Compound	Symmetry	Case	Theory	Remark	Result
CeFeGe3	I4mm, tetragonal	2.5 GPa	SCAN+rVV10	-	mean atomic volume 17.1 Å^3/atom
Na2Li4PSb	Pmm2, orthorhombic	-	DFT-HSE06	-	mean atomic volume 20.5 Å^3/atom
BaCaSn	Pnma, orthorhombic	-	DFT-PBEsol	-	enthalpy of formation -0.72 eV per atom
AgAuGa4	P4/mmm, tetragonal	-	DFT-HSE06	-	calculated E_gap 0.00 eV
LaRhC2	Amm2, orthorhombic	-	DFT-HSE06	-	mean atomic volume 14.9 Å^3/atom
Pb4SnS5	C2/m, monoclinic	-	PET-MAD-S 1.6 (machine-learned potential)	-	enthalpy of formation -0.65 eV per atom
AgMnO2	C2/m	+1% biaxial strain in the (100) plane	PET-OMat-S (machine-learned potential)	not the ground state	wavenumber of the lowest-lying optical phonon at the Brillouin zone centre (negative if imaginary) 96.85 cm-1
Zn2Sc2Zr	I4/mmm, tetragonal	-	DFT-PBEsol	-	mean atomic volume 19.1 Å^3/atom